DFT results

Crystal & Case & Functional & Remark & Ground-state Bader charge of Ta [e] & Ta Bader charge (core-hole state, incl. hole charge) [e] \\
\hline
adsorbate-free Ta(110) & surface Ta atom (bonded to 10 Ta, and to Cl and W of the adsorbate; 0.2 Å above the adsorbate-free surface's top heavy atom) beside reacted WCl5 (split into ClW (on Ta) and 4 × Cl (on Ta)), coverage 0.81 per nm² & r²SCAN on r²SCAN+rVV10 geometries & other products may be lower & 0.37 & -0.40 \\
structurally distorted (100)-oriented cubic TaN with a bare surface & surface Ta atom (bonded to 5 N and H, and to C of the adsorbate; 0.6 Å below the adsorbate-free surface's top heavy atom; one of 2 alike) beside intact adsorbed AlEt3, coverage 0.65 per nm² & r²SCAN on r²SCAN+rVV10 geometries & the thin slab distorts; the surface is metastable, as it has a lower form & 1.72 & 1.21 \\